Calculated properties

According to GGA-PBEsol, Lu4ReTe2 (space group I4/mcm) has a net spin moment of 0.00 μB/atom.

According to r²SCAN, MoO2Cl2·H2O (space group P21/m) has a net spin moment of 0.00 μB/atom.

According to r²SCAN, orthorhombic BaSrTh2O6 (space group Pmc21) has a net spin moment of 0.00 μB/atom.

At the r²SCAN level, rhombohedral LiPdH2 (space group R-3m) shows a net spin moment of 0.00 μB/atom.

According to r2SCAN+rVV10, VAs (space group P63/mmc) has a net spin moment of 0.00 μB/atom.

According to r²SCAN, rhombohedral Sc2(SeO3)3·3H2O (space group R3c) has a net spin moment of 0.00 μB/atom.

At the r2SCAN+rVV10 level, spinel ZnGa2O4 (space group Fd-3m) shows a net spin moment of 0.00 μB/atom.

At the r2SCAN+rVV10 level, orthorhombic AlSCl (space group Pmn21) shows a net spin moment of 0.00 μB/atom.